DFT results

Calculations on LaMn2Si2C (#123) (spin-polarized, FM) with DFT (PBEsol) yield a N(E) within ~0.4 eV of E_F of 0.714 states/eV per atom, an electron spin polarization in an energy window around E_F of -7.37 % and a maximum local spin moment of 0.282 μ_B.